RPBE//rev-vdW-DF2 gives atomic chlorine on the silicon-terminated (112) face of tetragonal MoSi2 precovered with iodine at 5.6 atoms/nm² (1.24 nm² cell) (remark: the same calculation in rev-vdW-DF2 missed its lab check on clean surfaces; the surface itself rearranges; the search may have missed a lower arrangement of the layer) an E_ads (negative if bound) of -2.17 eV and an E_ads − E_ads(clean surface), positive if weaker of 1.28 eV.
ωB97M-V//ωB97X-D3(BJ) predicts that the gas-phase dissociation Sb(tBu)Cl2 → SbCl2 + tBu (remark: not checked against measurements) has a bond cleavage energy at 0 K of 2.24 eV.
HISS predicts that the (C_N + V_Al) complex in AlN (aluminum nitride) (net spin 1 μB at charge +3 and 0 μB at charge +2) (remark: it has rearranged away from the named sites; the same atoms are lower as another defect; an unsure charge correction; such values missed their lab check) has an emission linewidth at 0 K for electron capture by the +3 charge state of 0.62 eV.
transition-state theory on r2SCAN+rVV10 gives the reaction Si-N + CH3OH → Si-OCH3 + H-N of one molecule with one Si-N bond in amorphous SiOCN with 11% H (modelled as Si40O40N18C10H14) (at one 1.78 Å bond picked as typical, with the attacked Si bonded to 1 O, 2 N and 1 C, and the leaving N to 3 Si at angles of 109° and 126° to the bond) (remark: not checked against measurements; the glass is a bond-switching model; the attacked bond doesn't fully break; a higher saddle may lie on the way; no tunnelling or back reaction) a pre-exponential factor including the ZPE term at 900 °C (log10 of the value in s⁻¹) of 12.6.
hybrid DFT (HSE06) gives a Re_Zn center in zinc-blende ZnS a zero-phonon line for electron capture in charge state +2 of 2.68 eV, a reorganisation energy λ for electron capture by a centre of charge +2 of 0.30 eV, an average phonon energy for electron capture in charge state +2 of 32 meV, a Huang–Rhys factor S (lower bound, electron capture, q = +2) of 9.3, a classical nonradiative multiphonon (NMP) barrier for electron capture in charge state +2 of 4.79 eV and a peak emission energy Eem for electron capture at charge +2 (if radiative) of 2.38 eV.
DFT (PBEsol) predicts that the band of the Mo-O stretch of O bonded to Mo and Ti (the higher in wavenumber of 2 such; one mode per cell) at the reacting site after the step MoO2Cl2 → MoO2Cl* + Cl* on clean TiN(100) slab (1.2 nm² cell) (remark: such values missed their lab check in r2SCAN+rVV10; the product may have lower forms) has a harmonic wavenumber of 799 cm⁻¹.
PBEsol on HSE06 geometries gives the (C_O + Zr_Hf) complex in polar orthorhombic HfO2 (Pca21, no. 29) (charge -1, spin 1/2, on the O site with 4 Hf at a mean 2.18 Å, about C1 symmetry, nucleus: Hf with 7 O at 2.04 to 2.25 Å, 4.22 Å from the atom with the most spin) (remark: this charge is never the stable one; the electron may be partly the host's own; the isotropic part lacks core polarization) an isotropic hyperfine coupling constant of ¹⁷⁷Hf of 11.2 MHz and a ¹⁷⁷Hf dipolar HFC A_dip (A∥ = A_iso + 2A_dip) of 0.74 MHz.
rev-vdW-DF2 predicts that an ordered monolayer of the phosphonic acid C11H23O3P (R-PO(OH)2 → RPO3H* + ½ H2, R = undec-10-enyl) on clean NiAl(110) (3.46 molecules per nm², 2 per cell) has a number of gauche defects in the tails of 0 per cell, a number of adsorbate–surface bonds averaged over the molecules of 2 per molecule and an average O–Al bond length (molecule–surface) of 1.90 Å.
hybrid DFT (HSE06) predicts that the (C_O + Y_Hf) complex in HfZrO4 (hafnium zirconium oxide) (Pc, no. 7) (polar orthorhombic phase, Hf and Zr in alternate (001) planes, charge 0, spin 1/2, on the O site with 2 Hf and 2 Zr at a mean 2.19 Å, about C1 symmetry, nucleus: Y with 7 O at 2.16 to 3.02 Å and 1 C at 2.61 Å, part of the defect, 2.61 Å from the atom with the most spin) (remark: this charge is never the stable one; the isotropic part lacks core polarization) has an A_iso(⁸⁹Y) of -10.7 MHz and an axial component b of the ⁸⁹Y hyperfine tensor (where A∥ = a + 2b) of -2.82 MHz.
DFT (r2SCAN) gives defect complex of an oxygen vacancy and an added nitrogen atom near the a-ZrO2/a-SiO2 heterointerface (0.3 Å into the amorphous ZrO2 from interface 1) (remark: one site in one model; a metastable level in HSE06; the glass itself may hold the carrier; the defect moves or rebonds away from this site; includes a wider rearrangement of the stack; the same calculation in HSE06 missed its lab check) a defect level (+2/+1) above EV of a-ZrO2 of 0.47 eV.
r2SCAN+rVV10 with HSE06 band edges + a hydrogenic model with r2SCAN's band mass predicts that an Ag_i center in wurtzite CdS (P63mc, no. 186) (in the growth that favours it most, with chemical potentials relative to the elements of 0 eV for Ag) (remark: a lower state may be missing; not checked against measurements) has a formation energy (charge 0, Fermi level at VBM) of 1.84 eV.
transition-state theory on HSE06-D3(BJ)//r2SCAN+rVV10 predicts that the etch step NF3(g) → 2 F (each on 1 Zr) + F (on 2 Zr) + N (on 1 O), which forms NO, with the surface's Zr-O and Zr-O parted, where the NO is held as a cation (NF3 breaking its N-F bond) on uncovered monoclinic ZrO2 (-111) (1.33 nm² cell) (remark: not checked against measurements) has a log10(rate/s⁻¹) per free site, from the gas at 1 Torr and 25 °C of -3.4, a log10(rate/s⁻¹) per free site, from the gas at 1 Torr and 250 °C of -1.3, a log10(rate/s⁻¹) per free site, from the gas at 1 Torr and 600 °C of 0.1, a log10(k/s⁻¹) from the adsorbed state at 25 °C of 2.1, a log10(k/s⁻¹) from the adsorbed state at 250 °C of 6.4 and a log10(k/s⁻¹) from the adsorbed state at 600 °C of 8.8.
LC-ωPBE + transition-state theory with a kT/h prefactor predicts that trivalent Si center back-bonded to two Si atoms and one O atom near the Si(001)/HfO2 interface (0.6 Å into the Si from interface 2, the lower (001) face of Si against HfO2, total charge 0, reaction: among the atoms of Si• + HF, a step that breaks Hf-F and O-Hf and forms Si-F) (remark: one path at one site in one model; a more direct path may be much lower; the reactants have a lower arrangement; not checked against measurements) has a common logarithm of the forward rate per second at 125 °C of 5.3 and a common logarithm of the forward rate per second at 400 °C of 8.7.
optB88-vdW on rev-vdW-DF2 geometries predicts that an ordered monolayer of the thiol C11H22S (R-SH → RS* + H*, R = undec-10-enyl, H* on a surface anion) on clean GaN(10-10) (2.43 molecules per nm², 2 per cell) (remark: this kind of calculation missed its lab check; such changes were mostly too negative) has a surface-dipole contribution to the work function change on coating (vacuum-level step, no band bending) of -0.69 eV.
hybrid DFT (HSE06) gives Mg on Si's site next to P on Si's site in β-Si3N4 (P63/m) (charge +1, spin 1, about C1 symmetry, nucleus: Mg with 4 N at 1.91 to 1.98 Å, part of the defect, 1.98 Å from the atom with the most spin) a ²⁵Mg quadrupolar coupling constant CQ of 4.97 MHz, an asymmetry parameter η of 0.42, a Voronoi spin population of the atom of -0.002 electrons, an integrated s spin density inside the atomic PAW sphere of -0.003 electrons, an atomic p spin population ρp (PAW sphere) of -0.003 electrons and a d contribution to the site's PAW-sphere spin magnetisation of 0.001 electrons.
HSE06 ΔSCF on r2SCAN+rVV10 geometries gives a surface Zn atom (bonded to 3 O, and to O of the adsorbate; 1.4 Å below the adsorbate-free surface's top heavy atom) beside intact adsorbed acetylacetone (enol) on hydroxylated wurtzite ZnO(0001), with 5.6 bridging OH per nm² (coverage 0.92 per nm²) (remark: the slab has an unscreened polarization field; the slab's own field lowers the top's lines by roughly 0.2 eV against the substrate's; at best metastable, as a reacted form is lower; a bond of the surface opens) a Zn 2p3/2 binding energy shift relative to the substrate peak of 0.45 eV.
PBEsol on HSE06 geometries predicts that a Mn_La center in hexagonal La2O3 (P-3m1, no. 164) (charge +2, spin 1, about C3v symmetry, nucleus: La with 7 O at 2.35 to 2.73 Å, 4.03 Å from the atom with the most spin, mean of 6 alike) has a Voronoi spin population of the atom of 0.001 electrons.
r2SCAN+rVV10//rev-vdW-DF2 gives the reaction Rh(cyclo[CH2CHCHCHCHCH])(EtCp)* → Rh(EtCp)* + cyclo[CH2CHCHCHCHCH]* on Rh(100) (remark: this method puts whole depositions too far uphill; an adsorbate's ring lies on the surface, and has nearly left its metal) an energy of reaction with all species adsorbed separately of 0.30 eV.
harmonic transition-state theory on RPBE//rev-vdW-DF2 gives the reaction HCl* → Cl* + H* on Si-terminated TaSi2(10-12) precovered with 9.2 Cl per nm² (1.53 nm² cell) (remark: the surface itself rearranges; the layer has a lower arrangement that the search missed; the layer rearranges into a higher form than its reference, and a lower one may exist; may include a further rebuilding of the surface; the layer is metastable) a log10 of the forward rate constant in s⁻¹ at 200 °C of -9.0, a log10 of the forward rate constant in s⁻¹ at 300 °C of -5.5 and a log10 of the forward rate constant in s⁻¹ at 400 °C of -3.0.
binary-encounter-Bethe (BEB) theory on G0W0 levels//ωB97X-D3(BJ) gives gaseous GaMe2(OMe) (name: methoxodimethylgallium) (remark: not checked against measurements) an electron-impact ionisation rate coefficient for Maxwellian electrons at kT = 2 eV of 3e-16 m³/s, an electron-impact ionisation rate coefficient for Maxwellian electrons at kT = 3 eV of 2.6e-15 m³/s, an electron-impact ionisation rate coefficient for Maxwellian electrons at kT = 5 eV of 1.8e-14 m³/s and an electron-impact ionisation rate coefficient for Maxwellian electrons at kT = 10 eV of 9.6e-14 m³/s.
r2SCAN + harmonic transition-state theory gives an O vacancy near the Al2O3/As-terminated In0.5Ga0.5As(001) interface (1.8 Å into the amorphous Al2O3 from interface 1, the upper As-terminated (001) face of In0.5Ga0.5As against Al2O3, total charge +2, reaction: H in the O vacancy + H on a nearby anion → the vacancy + H2) (remark: one path at one site in one model; the H2 is bound to the site; only H's modes are counted, with one too many at the saddle; no tunnelling; not checked against measurements) a factor by which the reverse reaction is faster with hydrogen than with deuterium at 125 °C of 1.3 and a factor by which the reverse reaction is faster with hydrogen than with deuterium at 400 °C of 1.3.
PBEsol on HSE06 geometries predicts that the (Hf_Al + V_Al) complex in theta-Al2O3 (charge 0, spin 1, on the Al site with 4 O at a mean 1.77 Å and the Al site with 4 O at a mean 1.77 Å, about Cs symmetry, nucleus: O with 3 Al at 1.77 to 1.89 Å, 2.49 Å from the atom with the most spin, mean of 2 alike) (remark: the ground state is unsure) has a ¹⁷O Fermi contact term of -9.10 MHz, a uniaxial hyperfine constant b of the oxygen-17 nucleus (A∥ = a + 2b) of -11.4 MHz, a ¹⁷O NQCC of 1.01 MHz and a Voronoi spin population of the atom of 0.139 electrons.
DFT (r2SCAN) gives Ga_Al near the Al2O3/Al0.25Ga0.75N(0001) interface (4.8 Å into the amorphous Al2O3 from interface 2, the N face, (000-1), of Al0.25Ga0.75N against Al2O3, at a site bonded to 5 O, Fermi level at the VBM of Al0.25Ga0.75N, against α-Ga and fcc Al) (remark: one site in one model; not checked against measurements) an E^f (q = 0) of 3.21 eV.
r2SCAN+rVV10 gives the reaction Sb(CH3)3(g) → Sb(CH3)2* + CH3* (dissociative adsorption; Sb(CH3)2 goes to the As atom and CH3 to the Ga atom) at two bonded surface atoms (bare Ga and bare As) on clean GaAs (110) facet (1.35 nm² cell) (remark: not checked against measurements) an adsorption energy prior to reaction, negative for binding of -1.14 eV and a reaction energy relative to the separated reactants of -1.36 eV.
LAK on r2SCAN geometries gives an H atom (of a hydroxyl; nearest O at 0.983 and 1.87 Å; its O has Ga at 1.87 Å (which has 4 O), In at 2.17 Å (6 O)) at interstitial H (charge +1; as a hydroxyl; nearest metals Ga at 2.3 Å, In at 2.6 Å, In at 2.8 Å, Ga at 3.1 Å and In at 3.2 Å) in amorphous indium gallium zinc oxide with an atomic ratio of In:Ga:Zn = 2:1:1 (remark: such values missed their lab check, which had only other elements; a learned potential made the glass; includes a lasting rearrangement of the glass) a ²H quadrupole coupling constant C_Q of 0.241 MHz and an electric field gradient asymmetry parameter of 0.09.
LC-ωPBE-D3(BJ)/SMD//B3LYP-D4 gives the aqueous cleavage of the Si-C bond of SiF3-CH2F (a cluster model of a low-k film, as made or after a plasma) by water (3 further explicit waters, in pure water, an alternative to the lowest path found, associative path) (remark: this method missed its lab check; rough, as a constrained structure stands in for a saddle) a maximum Gibbs energy rise from the reactants or any minimum to a later transition state at 25 °C of 131.8 kJ/mol.
DFT (PBEsol) gives BeTe (beryllium telluride) (F-43m, no. 216) (in tension along [110], other stresses relaxed) a true stress σ at a tensile strain of 1% of 1.01 GPa, a true stress σ at a tensile strain of 2.5% of 2.42 GPa, a true stress σ at a tensile strain of 5% of 4.49 GPa, a true stress σ at a tensile strain of 7.5% of 6.27 GPa, a true stress σ at a tensile strain of 10% of 7.77 GPa and a true stress σ at a tensile strain of 12.5% of 9.01 GPa.
PBE0-D3(BJ)/SMD//B3LYP-D4 predicts that hydrolytic cleavage of the silicon–oxygen bond of the SiO2 model compound Si(OH)2F-OSi(OH)3 by H2O in an aqueous medium (6 further explicit waters, in pure water, associative path) (remark: this method missed its lab check; the change with temperature is unreliable) has a lg(k/s⁻¹) per bond from Eyring theory in pure H2O at 80 °C of 5.0 and a lg(k/s⁻¹) per bond from Eyring theory in pure H2O at 160 °C of 4.6.
r2SCAN+rVV10 gives one triplet O2 molecule in amorphous TiO2 (at one cell's lowest site, centred 2.49 Å from the nearest atom of the undisturbed glass, closest contact O to O 2.69 Å, at rest) (remark: a learned potential made the glass; the search can miss sites where the gas takes an electron or reacts) a net Bader charge on the molecule of -0.05 e, a molecular spin population as a fraction of that of the isolated molecule of 0.98, a molecular bond distance d_mol of 1.225 Å, a max. glass-atom displacement of 0.19 Å and a glass-network distortion energy ΔE_dist of 0.10 eV.
r2SCAN on HSE06 geometries gives the (Zr_In + V_In) complex in bixbyite In2O3 (charge -1, spin 1/2, on the In site with 6 O at a mean 2.18 Å and the In site with 6 O at a mean 2.19 Å, about C1 symmetry, nucleus: O with 4 In at 2.16 to 2.22 Å, 2.66 Å from the atom with the most spin) (remark: this charge is never the stable one) a Voronoi spin population of the atom of 0.074 electrons.
PBEsol at r2SCAN's lattice gives S on O's site in InGaZnO4 (P2/m) (Ga and Zn ordered in rows, charge 0, Cs symmetry) (remark: the structure may be metastable in r2SCAN) a sulfur–gallium bond distance in the defect center of 2.225 Å.
HSE06 on r2SCAN geometries gives an H atom (neighbours Zn at 1.67 Å (which has 3 O), Zn at 1.69 Å (4 O); nearest O at 2.57 and 2.69 Å) at interstitial H (charge -1; as H on metal; nearest metals Zn at 1.7 Å, Zn at 1.7 Å, Zn at 2.5 Å, Zn at 2.7 Å and In at 3.0 Å) in amorphous In-Ga-Zn oxide (In:Ga:Zn = 2:1:3) (remark: such values missed their lab check, which had only other elements; a learned potential made the glass; usually not the lowest form at this charge; includes a lasting rearrangement of the glass; the sign means little, as η is near 1) a ²H quadrupole coupling constant C_Q of 0.047 MHz and an electric field gradient asymmetry parameter of 0.90.